{"formula": "Ti(CH3)Cp2 adsorbed on Si/Ti-terminated C54-TiSi2(131) (axes a < b < c)", "xc": "RPBE//rev-vdW-DF2", "remark": "the same calculation in rev-vdW-DF2 missed its lab check; an adsorbate's ring lies on the surface, and has nearly left its metal", "E_f [reference phases: Ti(s), CH4(g), H2(g)] [eV]": 11.82}
{"formula": "rock-salt MgO", "case": "Au_Mg center, net spin moment: 2 μB for charge +1, 1 μB for charge 0", "xc": "HSE06", "remark": "the spin is unsure; such values missed their lab check", "Franck–Condon relaxation energy in charge state +1 after a vertical transition from charge state 0 [eV]": 1.25, "Huang–Rhys factor for lattice relaxation after the charge-state change 0 → +1, evaluated in charge state +1": 19, "energy of the effective phonon mode at charge +1, 1D configuration coordinate for the +1/0 transition [meV]": 56, "Franck–Condon relaxation energy in charge state 0 after a vertical transition from charge state +1 [eV]": 1.35, "Huang–Rhys factor for lattice relaxation after the charge-state change +1 → 0, evaluated in charge state 0": 21, "energy of the effective phonon mode at charge 0, 1D configuration coordinate for the +1/0 transition [meV]": 58}
{"formula": "wurtzite AlN with Zr on 6.25% of the cation sites and compensating vacancies on 2.08% of the cation sites", "case": "(0001) film at 0% biaxial strain, one quasi-random Al44Zr3N48 cell, uniform polarization reversal through the layered hexagonal structure", "xc": "r2SCAN", "remark": "the same calculation in r2SCAN+rVV10 missed its lab check; real films switch at far lower fields", "intrinsic coercive field for forward switching, from the steepest slope of the energy path [MV/cm]": 31.1, "intrinsic coercive field for backward switching, from the steepest slope of the energy path [MV/cm]": 31.2}
{"formula": "C_O-H complex near the a-HfO2/a-InGaZnO4 interface", "case": "at a depth of 0.9 Å in amorphous InGaZnO4 from interface 1", "xc": "TASK", "remark": "one site in one model; shallow levels aren't counted; the passivant doesn't stay bonded at the defect; includes a wider rearrangement of the stack; its depth differs with its charge", "most stable defect charge state with the Fermi energy at the amorphous InGaZnO4 valence-band edge [e]": 7, "stable charge state at the CBM of amorphous InGaZnO4 [e]": 3}